Computed values

Q: What does r2SCAN-L give for Pt6AgAu [P4/mmm] (-1.5% biaxial strain in the (001) plane)?
A: The density of states within about 0.2 eV of the Fermi level is 0.971 states/eV per atom and the mean in-plane stress, positive in tension is -2.893 GPa.

Q: What does DFT (LDA) give for WNi7 [P-6m2] (+3% uniaxial strain along [1-100])?
A: The density of states within about 0.2 eV of the Fermi level is 1.055 states/eV per atom.

Q: What does optB86b-vdW give for BiCuPSr$_{2}$ [P2$_{1}$/m]?
A: The density of states within about 0.2 eV of the Fermi level is 0.618 states/eV per atom.

Task: estimate the DFT-PBEsol result for NiTiV$_{3}$Zr [R3m].
Answer: density of states within about 0.2 eV of the Fermi level 1.007 states/eV per atom

Task: estimate the DFT-PBEsol result for Cd$_{2}$PdY$_{3}$ [P-3m1].
Answer: density of states within about 0.2 eV of the Fermi level 0.621 states/eV per atom

Q: What does DFT-r2SCAN give for AuInSn4 [I-4m2]?
A: The density of states within about 0.2 eV of the Fermi level is 0.533 states/eV per atom.

Task: estimate the rMS-RPBEl result for C$_{2}$GeSiSn$_{4}$ [Pm] (+3% uniaxial strain parallel to [100]).
Answer: density of states within about 0.2 eV of the Fermi level 0.223 states/eV per atom

Q: What does r2SCAN-L give for PtB [I4/mmm] (+5.4% shear strain between [110] and [001])?
A: The density of states within about 0.2 eV of the Fermi level is 0.104 states/eV per atom.

Q: What does SCAN+rVV10 give for Cd$_{6}$Ni [R-3m] (using the NiAg$_{6}$ cell parameters)?
A: The density of states within about 0.2 eV of the Fermi level is 0.209 states/eV per atom.

Q: What does HISS give for CaIn2Sb [P4/mmm] (at 4.5 GPa)?
A: The density of states within about 0.2 eV of the Fermi level is 0.403 states/eV per atom.

Q: What does AM05 give for C$_{4}$TiW$_{2}$Zr [P2/m]?
A: The density of states within about 0.2 eV of the Fermi level is 0.306 states/eV per atom.

Q: What does HISS give for Pd$_{3}$Pt$_{2}$Si$_{4}$ [P3m1] (at a pressure of 10 GPa)?
A: The density of states within about 0.2 eV of the Fermi level is 0.224 states/eV per atom.

Task: estimate the rev-vdW-DF2 result for As$_{2}$S$_{3}$Sb$_{4}$Te [Cm] (-0.8% uniaxial strain parallel to [010]).
Answer: density of states within about 0.2 eV of the Fermi level 0.030 states/eV per atom, energy relative to the unstrained cell 0.324 meV/atom and uniaxial stress, positive in tension -0.486 GPa

Q: What does PBEsol+SOC give for PbTh [Pm-3m]?
A: The density of states within about 0.2 eV of the Fermi level is 1.274 states/eV per atom and the energy relative to the P4/mmm structure is 67.76 meV/atom.

Q: What does OFR2 give for Ag$_{6}$Pd [R-3m] (at a pressure of 10 GPa)?
A: The density of states within about 0.2 eV of the Fermi level is 0.260 states/eV per atom.

Task: estimate the DFT-r2SCAN result for AlBaGe [P-6m2].
Answer: density of states within about 0.2 eV of the Fermi level 0.468 states/eV per atom and mean Fermi velocity 5.008 10⁵ m/s